Calculated properties

We ran r²SCAN+rVV10 on S6 Ta2 Zr1 (space group #162) and found that its enthalpy of formation is -1.36 eV per atom.
When C2 Ta1 Ti1 (space group #141) is calculated with DFT-r2SCAN, the enthalpy of formation is -0.91 eV per atom.
When Cu3 Hf1 Li1 O6 Ti1 (space group #5) is calculated with DFT-HSE06, the enthalpy of formation is -2.16 eV per atom.
When Hf2Pt4InSn (space group P-3m1) is calculated with DFT-r2SCAN, the enthalpy of formation is -0.92 eV per atom.
We ran DFT-HSE06 on LaAlWO6 (space group P312) and found that its enthalpy of formation is -2.90 eV per atom.
We ran DFT-PBEsol on C2 Sn1 (space group #205) and found that its enthalpy of formation is 1.06 eV per atom.
When Be1 Ga4 S7 (space group #44) is calculated with DFT-r2SCAN, the enthalpy of formation is -0.86 eV per atom.
We ran SCAN on Na1 O2 Ru1 (space group #12) and found that its enthalpy of formation is -1.37 eV per atom.
When Al4 Co4 Fe4 Ga1 Si3 (space group #215) is calculated with DFT-r2SCAN, the enthalpy of formation is -0.36 eV per atom.
When tetragonal perovskite rubidium tantalate is calculated with DFT-r2SCAN, the enthalpy of formation is -2.83 eV per atom.
We ran r²SCAN+rVV10 on As3 Ba2 In2 Pt1 (space group #187) and found that its enthalpy of formation is -0.92 eV per atom.
When ZrNb2C3 (space group P-3m1) is calculated with DFT-r2SCAN, the enthalpy of formation is -0.75 eV per atom.
When Mg2InB2 (space group P63/mmc) is calculated with DFT-r2SCAN, the enthalpy of formation is -0.13 eV per atom.
When LiSb3Te2 (space group P-3m1) is calculated with DFT-PBEsol, the enthalpy of formation is -0.24 eV per atom.
When In2 Pb1 S4 (space group #62) is calculated with DFT-r2SCAN, the enthalpy of formation is -0.75 eV per atom.
When Be16 Li3 Mg1 Pd4 (space group #215) is calculated with DFT-r2SCAN, the enthalpy of formation is -0.30 eV per atom.